DFT results

ZnScPO (R-3m) by r2SCAN+rVV10 -> atomic volume 14.5 Å3/atom
InPd2Gd (Fm-3m) by r2SCAN -> compression modulus 110 GPa